According to B3LYP, ordered Ag2Te0.75Se0.25 [P1, No. 1] (remark: doubtful: it includes the strain energy of another functional's geometry) has an Ag2Te–Ag2Se mixing energy (P212121 endmembers as reference) of 2.401 meV/atom.